Simulation summary

Crystal & Space group & Case & Method & Remark & Result \\
\hline
the reaction CH3C(CH2)C(C)CH2* + O* → CH2C(C)C(CH2)CH2* + OH* on Ru(10-15) & - & - & optB88-vdW//rev-vdW-DF2 & not checked against measurements & reaction energy E$_{rxn}$, non-interacting separate adsorbates 0.40 eV \\
bare TiN(100) & - & MoF6 adsorbed, 1.16 nm² cell & optB88-vdW//r2SCAN+rVV10 & not checked against measurements; a structure isn't fully relaxed & ΔE$_{ads}$ for the molecularly adsorbed state (negative = stable) -4.34 eV \\
adlayer of MoCp on Mo(321) & - & 1.67 nm² cell & r2SCAN+rVV10//rev-vdW-DF2 & not checked against measurements; a forced packing, past saturation & E$_{form}$ per adsorbate (mean, 4.8 nm⁻², reference states Mo(s), CH$_{4}$(g), H$_{2}$(g)) 5.50 eV \\
amorphous In-Ga-Zn-O (In:Ga:Zn = 2:1:3) & - & Zn atom (bonded to 4 O; 3.99 Å from the defect) at interstitial H (charge -1; as H on metal; nearest metals In at 1.8 Å, In at 2.5 Å, In at 2.9 Å, In at 3.2 Å and Zn at 3.3 Å) & r²SCAN & such values missed their lab check; a learned potential made the glass; usually not the lowest form at this charge & ⁶⁷Zn C_Q 24.8 MHz; quadrupole asymmetry parameter η 0.73 \\
Si(100)-2×1:H, with a single H on every dimer atom & - & B2H6 adsorbed, 1.18 nm² cell & r2SCAN+rVV10 & - & adsorption-induced change in cell dipole moment, positive with the positive end outward 0.00 e Å; zero-point correction to the adsorption energy, ΔE$_{ZPE}$ 0.03 eV; entropy of adsorption in the harmonic approximation at 250 °C and 1 bar -114 J/(mol K) \\
Ir(SiH$_{3}$)(CO)$_{4}$ → Ir(SiH$_{3}$)(CO)$_{3}$ + CO (gas phase) & - & - & PBE0-D3(BJ)//ωB97X-D3(BJ) & not checked against measurements & bond dissociation energy D_0 1.31 eV \\
a-In-Ga-O (cation ratio In:Ga = 2:1) & - & O atom (neighbours In at 2.17 Å (which has 5 O), In at 2.18 Å (6 O), In at 2.22 Å (5 O), In at 2.29 Å (6 O); 3.82 Å from the defect) at an O vacancy holding one H (charge 0; as H on metal; the missing O was bonded to 2 In and 1 Ga; nearest metals In at 1.9 Å, In at 2.0 Å, Ga at 2.7 Å, In at 3.4 Å and In at 3.6 Å) & LAK on r2SCAN geometries & not checked against measurements; a learned potential made the glass; it may ionize in a larger cell; this form is never the stable one in HSE06 & ¹⁷O a$_{iso}$ -59.4 MHz; oxygen-17 principal hyperfine parameter A of smallest magnitude -47.1 MHz; principal ¹⁷O HFCC (middle in magnitude) -47.7 MHz; principal ¹⁷O HFCC (largest in magnitude) -83.4 MHz \\
t-phase ZrO$_{2}$ (space group P42/nmc) with 6.25 cation% La and 3.12 cation% W & - & stress-free, one quasi-random Zr29La2WO64 cell & r2SCAN+rVV10 & not checked against measurements & shortest lattice parameter of the pseudocubic cell 5.124 Å; intermediate edge length of the pseudocubic cell 5.124 Å; longest pseudocubic axis 5.231 Å \\
alpha-quartz SiO$_{2}$ & P3$_{2}$21, No. 154 & B in an interstitial position, in its lowest form at each charge & DD-r2SCAN & not checked against measurements & (-/+) transition level above the valence band 6.57 eV; shift per unit pressure of the (+1/-1) defect level measured from the valence band edge, E$_{T}$ − E$_{V}$ 27 meV/GPa; pressure coefficient of the depth of the (+1/-1) charge transition level below the conduction band edge 102 meV/GPa \\
a free-standing (112) film of 6 cation layers cut from anatase (I41/amd) TiO2 & - & with 4 H2O taken up on each face per 29 Å² cell & r2SCAN+rVV10 & not checked against measurements; these methods wrongly put other TiO2 phases below rutile & relative energy (bulk P42/mnm rutile plus free H$_{2}$O at 0 K taken as zero) -308.7 meV per cation; excess energy of the underlying bulk polymorph over bulk rutile (P42/mnm) -4.3 meV per cation \\
cubic YB$_{6}$ & Pm$\bar{3}$m, No. 221 & r2SCAN structure & HSE06 & - & ρλ at constant λ 15.8 ×10⁻¹⁶ Ω m² \\
clean W(110) & - & ordered monolayer of the alkyne C12H5F17 (R-C≡CH → RCC* + ½ H2, R = 1H,1H,2H,2H-perfluorodecyl), 2.83 molecules per nm², 1 per cell & rev-vdW-DF2 & - & number of gauche defects in the tails 0 per cell; average number of bonds anchoring the adsorbate to the surface 6 per molecule; avg. bond length, adsorbate C to substrate W 2.22 Å \\